First-principles data

Ag on the Pd(100) seed (100 ML/s deposition at 380 K) was studied in PBE hop and exchange barriers with kinetic Monte Carlo, where its fraction of atoms that exchange places with seed atoms equals 0.0 %.